According to BEEF-vdW, YGaI<sub>4</sub> (C2/m, No. 12) has a V/N of 45 Å³/atom.

According to r2SCAN+rVV10, MoOI<sub>2</sub>Cl<sub>2</sub> (P1, No. 1) has a V/N of 27 Å³/atom.

At the PBEsol level, KRuO<sub>3</sub> (R-3m, No. 166) shows a V/N of 14 Å³/atom.

According to MACE-MPA-0 (machine-learned potential), Mn<sub>2</sub>FeNi (Cm, No. 8) has a V/N of 11 Å³/atom.

At the HSE06 level, ordered In<sub>0.25</sub>Al<sub>0.75</sub>Sb (Cm, No. 8) shows a V/N of 31 Å³/atom.

At the r2SCAN+rVV10 level, Co<sub>2</sub>Te<sub>2</sub>ClBr (Pmm2, No. 25) shows a V/N of 22 Å³/atom.

According to PBEsol, Ba<sub>2</sub>Sc<sub>2</sub>CuAgSe<sub>6</sub> (Pm, No. 6) has a V/N of 25 Å³/atom.

According to r²SCAN, Ba<sub>8</sub>Sb<sub>3</sub>AsH<sub>4</sub> (I4mm, No. 107) has a V/N of 31 Å³/atom.

At the PBEsol level, MgAcReO6 (P312) shows a V/N of 14 Å³/atom.

At the PBEsol level, Ba<sub>6</sub>Sr<sub>2</sub>Pd (Fm-3m, No. 225) shows a V/N of 54 Å³/atom.

At the MACE-MPA-0 (machine-learned potential) level, RbKPt<sub>2</sub>O<sub>4</sub> (Amm2, No. 38) shows a V/N of 21 Å³/atom.

At the PET-OMat-S (machine-learned potential) level, Sc<sub>5</sub>Au<sub>4</sub>In (P4/mmm, No. 123) shows a V/N of 20 Å³/atom.